Simulation summary

The reaction O-AlMeCl* + H2O → O-AlCl(OH)* + CH4 (co-reactant's ligand exchange; following O-H* + AlMe2Cl → O-AlMeCl* + CH4; the grafted Al is bonded to one O and one OH of the surface) on α-cristobalite SiO2(101) with 4.9 Q3 silanols (single Si-OH) per nm² (A = 1.63 nm² per surface cell) was studied in transition-state theory on ωB97M-V//r2SCAN+rVV10 with a CCSD(T) cluster correction (remark: r2SCAN+rVV10 missed its lab check on barriers), where its log10 of the rate constant in s⁻¹ from the adsorbed state at 400 °C equals 2.7. Mo(PF2)(PF3)2 adsorbed on Mo(110) was studied in optB88-vdW//rev-vdW-DF2 (remark: the same calculation in rev-vdW-DF2 missed its lab check), where its formation energy w.r.t. Mo(s) + HF(g) + PH3(g) + H2(g) equals -7.44 eV.